Simulation summary

Calculations on a neutral vacancy on the phosphorus sublattice in BaPtP$_2$ in P2/m (32-atom host supercell, chemical potentials taken from the elemental phases) with DFT-PBEsol yield a formation energy E$_f$ of 2.25 eV.